r2SCAN+rVV10 run on β-Si3N4(0001) with 6.0 F and 6.0 NH per nm², C atom (in C4H12HfO4; bonded to 3 H and O; C-O 1.45 Å) of reacted Hf(OMe)4 (turned into C4H12FHfO4 (with F from the slab, on Si)), θ = 0.67 nm⁻² (remark: other products may be lower) finished: smallest bonded C–H distance = 1.08 Å, longest C-H bond distance = 1.10 Å, height above the topmost non-hydrogen atom of the adsorbate-free surface = 0.8 Å
r2SCAN+rVV10 run on clean (111) surface of rhodium, C atom (bonded to 2 H, O and C) of intact adsorbed EtOH, θ = 1.01 nm⁻² finished: smallest bonded C–H distance = 1.09 Å, longest C-H bond distance = 1.10 Å, C–O bond length = 1.45 Å, internuclear distance of the carbon-carbon bond = 1.50 Å, height above the topmost non-hydrogen atom of the adsorbate-free surface = 3.1 Å
r2SCAN+rVV10 run on bare Si(100) in the p(2×2) buckled-dimer reconstruction, C atom (in C2H6B; bonded to 3 H and B; one of 2 alike) of reacted BMe3 (split into C2H6B (on Si) and CH3 (on Si)), θ = 0.85 nm⁻² (remark: other products may be lower) finished: smallest bonded C–H distance = 1.09 Å, longest C-H bond distance = 1.10 Å, C–B bond length = 1.56 Å, height above the topmost non-hydrogen atom of the adsorbate-free surface = 2.4 Å
r2SCAN+rVV10 run on CH3-terminated amorphous SiO2 (4.1 Si-CH3 nm⁻²), C atom (in a molecule with no bond to the surface; bonded to 3 H and N; one of 6 alike) of intact adsorbed ZrCp(NMe2)3, θ = 0.69 nm⁻² (remark: one small patch, and a learned potential made the glass) finished: smallest bonded C–H distance = 1.09 Å, longest C-H bond distance = 1.10 Å, C–N bond length = 1.45 Å, height above the topmost non-hydrogen atom of the adsorbate-free surface = 0.5 Å